r2SCAN+U predicts that La₃PuO₄Cl₄ (#25) has an enthalpy of formation of -3.46 eV per atom.
r²SCAN predicts that La₂PdCu (#38) has an imaginary part of the dielectric constant due to interband transitions at 0.5 eV of 72, an imaginary part of the dielectric constant due to interband transitions at 0.75 eV of 45, an imaginary part of the dielectric constant due to interband transitions at 1 eV of 30, an imaginary part of the dielectric constant due to interband transitions at 1.25 eV of 23, an imaginary part of the dielectric constant due to interband transitions at 1.5 eV of 17 and an imaginary part of the dielectric constant due to interband transitions at 2 eV of 13.
r²SCAN predicts that LaCo₂BP (#107) has an ω_p of 3.04 eV, a root-mean-square Fermi velocity of 2.66 ×10⁵ m/s, a ρ·λ of 15.5 ×10⁻¹⁶ Ω m², a lowest plasma frequency ω_p of 2.73 eV, an ω_p,max of 3.57 eV and a ρλ product along the best axis of 12.1 ×10⁻¹⁶ Ω m².
r²SCAN gives Ac2PuO6 (Pnnm) a magnetisation μ_0M of 0.13 T.
r²SCAN predicts that Sr3Au3Ge2 (Cmcm) has a ρλ figure of merit along the worst transport axis of 319 ×10⁻¹⁶ Ω m².
r2SCAN+rVV10 predicts that AgAuAl₂Te₄ (#121) has an energy above the hull (EAH) of 53 meV per atom, an atomization energy per atom of 3.38 eV per atom, a density ρ of 6.03 g/cm³ and an energy of formation including the spin-orbit interaction of -0.309 eV per atom.
r²SCAN gives Hf₄N₅ (#87) an imaginary part of the dielectric constant due to interband transitions at 0.5 eV of 24, an imaginary part of the dielectric constant due to interband transitions at 0.75 eV of 10, an imaginary part of the dielectric constant due to interband transitions at 1 eV of 5.1, an imaginary part of the dielectric constant due to interband transitions at 1.25 eV of 2.0, an imaginary part of the dielectric constant due to interband transitions at 1.5 eV of 1.8 and an imaginary part of the dielectric constant due to interband transitions at 2 eV of 1.4.
HSE06 gives MgMnO(AsO₄) (#19) a theoretical bandgap energy of 2.82 eV.
r²SCAN predicts that Sr₄SnRuO₈ (#123) has a nearest-neighbour Ru–O distance of 1.99 angstrom, a nearest-neighbour Sn–O distance of 1.99 angstrom and a nearest-neighbour Sr–O distance of 2.41 angstrom.
r2SCAN+rVV10 gives C₁₄H₁₈CuN₄O₁₄ (#2) an incompressibility of 16 GPa.
r²SCAN gives Nb₂CrRu (#225) an average partial charge on niobium by Bader partitioning of 0.86 e, an average partial charge on chromium by Bader partitioning of -0.16 e and an average partial charge on ruthenium by Bader partitioning of -1.55 e.
r²SCAN predicts that LaCuAuIn (#216) has a La 5d partial density of states at the Fermi level per eV per La atom of 0.60, a La 4f partial density of states at the Fermi level per eV per La atom of 0.054, a Cu 3d partial density of states at the Fermi level per eV per Cu atom of 0.099, an Au 5d partial density of states at the Fermi level per eV per Au atom of 0.067, an In 5s partial density of states at the Fermi level per eV per In atom of 0.016 and an In 5p partial density of states at the Fermi level per eV per In atom of 0.50.
r²SCAN predicts that ThCr2Si2 (I4/mmm) has a logarithmic derivative of the magnetic moment with respect to volume of 0.82 and a B of 116 GPa.
r²SCAN gives Rb₂B₁₀O₁₄(OH)₄·H₂O (#2) a rubidium 4p occupation number per atom of 6.0, an occupied Rb 4p band center relative to the valence band maximum of -7.73 eV, a hydrogen 1s occupation number per atom of 0.4, an occupied H 1s band center relative to the valence band maximum of -6.25 eV, a boron 2p occupation number per atom of 1.1 and an occupied B 2p band center relative to the valence band maximum of -4.64 eV.
r2SCAN+rVV10 gives C11H14Ag2I3NS2 (P-1) a Pugh ratio (K/G) of 2.45, a longitudinal elastic wave velocity (v_l) of 2.57 km s⁻¹, a shear sound velocity of 1.32 km s⁻¹, a mean sound speed of 1.48 km s⁻¹, a T_Debye of 185 K and a κ_ph,min of 0.51 W/(m K).
r2SCAN shifted to the HSE06 gap predicts that K2Se2O7 (C2/c) has a refractive index in the long-wavelength limit of 1.65, an ε_∞ of 2.71, a refractive index at a wavelength of 589 nm of 1.67, a birefringence in the long-wavelength limit of 0.018, a birefringence value (Δn) at λ = 589 nm of 0.018 and a reciprocal dispersive power of 47.
r²SCAN gives Ba₈ZnGe₂ (#12) a net magnetic moment μ of 0.00 μ_B/atom.
r²SCAN gives Gd₂PtAl₆Si₄ (#166) an average partial charge on gadolinium by Bader partitioning of 1.52 e, an average partial charge on platinum by Bader partitioning of -4.41 e, an average partial charge on aluminum by Bader partitioning of 1.89 e and an average partial charge on silicon by Bader partitioning of -2.49 e.
r²SCAN gives Rb3Sr(BO3)2 (P-3m1) a spin polarisation of the current of -100 %.
r2SCAN+rVV10 predicts that C₁₃H₁₈BF₄NO₂ (#4) has a ΔE(VB1–VB2) of 0.00 eV.
r2SCAN+rVV10 shifted to the HSE06 gap predicts that (NH₄)₂H₂P₂O₆ (#56) has a refractive index in the long-wavelength limit of 1.55, an ε_∞ of 2.39, a refractive index at a wavelength of 589 nm of 1.56, a birefringence in the long-wavelength limit of 0.013, a birefringence value (Δn) at λ = 589 nm of 0.011 and a reciprocal dispersive power of 64.
r²SCAN predicts that Sr2Cu4InGe3 (P-4m2) has an electric field gradient (EFG) V_zz at strontium nuclei of 2.45 ×10²¹ V/m², an EFG asymmetry parameter η at the Sr site of 0.56, a size of the Sr NMR quadrupolar coupling C_Q of 18.1 MHz, a highest pure quadrupole resonance frequency of strontium of 2.93 MHz, an electric field gradient (EFG) V_zz at indium nuclei of -11.0 ×10²¹ V/m² and an EFG asymmetry parameter η at the In site of 0.00.
r2SCAN+rVV10 gives BaSrMgAsP (#36) an electric field gradient (EFG) V_zz at barium nuclei of 11.0 ×10²¹ V/m², an EFG asymmetry parameter η at the Ba site of 0.69, a size of the Ba NMR quadrupolar coupling C_Q of 62.7 MHz, a highest pure quadrupole resonance frequency of barium of 33.7 MHz, an electric field gradient (EFG) V_zz at strontium nuclei of 6.07 ×10²¹ V/m² and an EFG asymmetry parameter η at the Sr site of 0.40.
r2SCAN+U predicts that Mn2O3 (Pbca) has a manganese 3d occupation number per atom of 4.9, an occupied Mn 3d band center relative to the valence band maximum of -4.35 eV, an oxygen 2p occupation number per atom of 5.1 and an occupied O 2p band center relative to the valence band maximum of -4.39 eV.